Simulation summary

## α-Ga$_2$O$_3$:Ti (R-3c) with Ti_Ga on 3.12% of Ga sites, 1.3×10²¹ cm⁻³, periodic charge-neutral dopants, lattice of the undoped crystal from r2SCAN, site point group 1, no spin-orbit coupling
HSE06 on r2SCAN geometries results
remark: not checked against measurements; another form is close in energy, and other methods may prefer it
v$_{doped}$/v$_{undoped}$ (conduction band velocity, supercell folding corrected, at the filling level for one electron per dopant): 0.98
retained spectral weight (unfolded conduction band, at the level for 1 electron/dopant): 96 %
titanium admixture in the conduction band at the level reached if each dopant gave one electron: 1.3 %
host CB weight on the substitution site before doping (at E$_F$ for one electron per dopant): 1.6 %

## β-Ga$_2$O$_3$ (space group C2/m) doped with 1.6×10²¹ cm⁻³ V (4.17% substitution on the Ga sublattice), neutral dopant in a periodic supercell, site coordinated by 6 O, undoped r2SCAN lattice parameters, C$_s$ site symmetry, without SOC
HSE06 on r2SCAN geometries results
remark: not checked against measurements
v$_{doped}$/v$_{undoped}$ (conduction band velocity, supercell folding corrected, at the filling level for one electron per dopant): 0.97
retained spectral weight (unfolded conduction band, at the level for 1 electron/dopant): 97 %
vanadium admixture in the conduction band at the level reached if each dopant gave one electron: 1.0 %
host CB weight on the substitution site before doping (at E$_F$ for one electron per dopant): 2.1 %

## Zn$_2$SnO$_4$ (P$_{4122}$) with Zr replacing 12.5% of the Sn atoms, i.e. 1.5×10²¹ Zr atoms per cm³, neutral dopants on a regular lattice, r2SCAN cell of the dopant-free crystal, SOC off
LAK on r2SCAN geometries results
remark: not checked against measurements
v$_{doped}$/v$_{undoped}$ (conduction band velocity, supercell folding corrected, at the filling level for one electron per dopant): 1
retained spectral weight (unfolded conduction band, at the level for 1 electron/dopant): 94 %
zirconium admixture in the conduction band at the level reached if each dopant gave one electron: 0.9 %
host CB weight on the substitution site before doping (at E$_F$ for one electron per dopant): 2.8 %

## InGaZnO$_4$:Br (R3m, 6.25% substitution on the O site, [Br] = 3.1×10²¹ cm⁻³), separate Ga and Zn layers, neutral dopants (periodic supercell), site neighbored by 1 Ga and 3 Zn, pristine r2SCAN lattice, site symmetry 3m, spin-orbit coupling excluded
HSE06 on r2SCAN geometries results
remark: not checked against measurements; the structure may be peculiar to so small a cell; the mass is rough, as the band is strongly mixed
v$_{doped}$/v$_{undoped}$ (band velocity at the Fermi surface, supercell folding corrected): 0.99

## GaN (P63mc) with Al on 1.39% of the Ga sites (6.1×10²⁰ cm⁻³), periodic array of neutral dopants, at the undoped r2SCAN lattice, no spin-orbit coupling
TASK on r2SCAN geometries results
remark: not checked against measurements
v$_{doped}$/v$_{undoped}$ (conduction band velocity, supercell folding corrected, at the filling level for one electron per dopant): 1
retained spectral weight (unfolded conduction band, at the level for 1 electron/dopant): 100 %
aluminum admixture in the conduction band at the level reached if each dopant gave one electron: 0.1 %
host CB weight on the substitution site before doping (at E$_F$ for one electron per dopant): 0.5 %

## lead-doped 4H-SiC (P6_3mc) containing 3.0×10²¹ cm⁻³ of substitutional Pb_Si (6.25% of that sublattice), neutral dopants periodically arranged on hexagonal sites (4 C neighbors, symmetry 3m), undoped lattice constants from r2SCAN, SOC omitted
LAK on r2SCAN geometries results
remark: not checked against measurements; another form is close in energy, and other methods may prefer it
v$_{doped}$/v$_{undoped}$ (conduction band velocity, supercell folding corrected, at the filling level for one electron per dopant): 0.95
retained spectral weight (unfolded conduction band, at the level for 1 electron/dopant): 87 %
lead admixture in the conduction band at the level reached if each dopant gave one electron: 3.4 %
host CB weight on the substitution site before doping (at E$_F$ for one electron per dopant): 4.7 %

## GaP:Ge (F-43m, N_Ge = 7.7×10²⁰ cm⁻³, 3.12% of P sites), neutral dopants on a regular lattice, r2SCAN cell of the dopant-free crystal, SOC off
DFT-r2SCAN results
remark: not checked against measurements
v$_{doped}$/v$_{undoped}$ (band velocity at the Fermi surface, supercell folding corrected): 0.99
spectral weight of the band crossing E$_F$ after unfolding: 74 %
Ge-derived fraction of the band at the Fermi level E$_F$: 11 %
projected weight of the undoped band on the atom to be replaced, at the Fermi surface: 2.3 %

## Te-doped AlAs (F-43m, 6.25% of As sites substituted, 1.4×10²¹ cm⁻³), neutral dopants on a regular lattice, r2SCAN cell of the dopant-free crystal, SOC off
HSE06 on r2SCAN geometries results
remark: not checked against measurements
v$_{doped}$/v$_{undoped}$ (band velocity at the Fermi surface, supercell folding corrected): 1.03
spectral weight of the band crossing E$_F$ after unfolding: 96 %
Te-derived fraction of the band at the Fermi level E$_F$: 4.8 %
projected weight of the undoped band on the atom to be replaced, at the Fermi surface: 2.2 %

## GaP (F-43m) with Si on 3.12% of the Ga sites (7.7×10²⁰ cm⁻³), periodic array of neutral dopants, at the undoped r2SCAN lattice, no spin-orbit coupling
HSE06 on r2SCAN geometries results
remark: not checked against measurements
v$_{doped}$/v$_{undoped}$ (band velocity at the Fermi surface, supercell folding corrected): 0.96
spectral weight of the band crossing E$_F$ after unfolding: 84 %
Si-derived fraction of the band at the Fermi level E$_F$: 5.1 %
projected weight of the undoped band on the atom to be replaced, at the Fermi surface: 1.9 %

## ZnSe:P (F-43m, N_P = 3.4×10²⁰ cm⁻³, 1.56% of Se sites), neutral dopants on a regular lattice, r2SCAN cell of the dopant-free crystal, SOC off
DFT-r2SCAN results
remark: not checked against measurements
v$_{doped}$/v$_{undoped}$ (band velocity at the Fermi surface, supercell folding corrected): 0.87
spectral weight of the band crossing E$_F$ after unfolding: 74 %
P-derived fraction of the band at the Fermi level E$_F$: 9.6 %
projected weight of the undoped band on the atom to be replaced, at the Fermi surface: 1.2 %

## Si-doped BP (F-43m, 3.12% of P sites substituted, 1.3×10²¹ cm⁻³), neutral dopants on a regular lattice, r2SCAN cell of the dopant-free crystal, SOC off
HSE06 on r2SCAN geometries results
remark: not checked against measurements
v$_{doped}$/v$_{undoped}$ (band velocity at the Fermi surface, supercell folding corrected): 0.98
spectral weight of the band crossing E$_F$ after unfolding: 90 %
Si-derived fraction of the band at the Fermi level E$_F$: 4.5 %
projected weight of the undoped band on the atom to be replaced, at the Fermi surface: 1.8 %

## InGaZnO$_4$ (R3m) with [Lu_In] = 7.7×10²⁰ cm⁻³ (6.25% of all In sites), periodically doped crystal, Ga and Zn segregated by layer, neutral dopants, cell held at the pristine r2SCAN size and shape, no spin-orbit interaction
LAK on r2SCAN geometries results
remark: not checked against measurements
v$_{doped}$/v$_{undoped}$ (conduction band velocity, supercell folding corrected, at the filling level for one electron per dopant): 1
retained spectral weight (unfolded conduction band, at the level for 1 electron/dopant): 98 %
lutetium admixture in the conduction band at the level reached if each dopant gave one electron: 0.5 %
host CB weight on the substitution site before doping (at E$_F$ for one electron per dopant): 1.8 %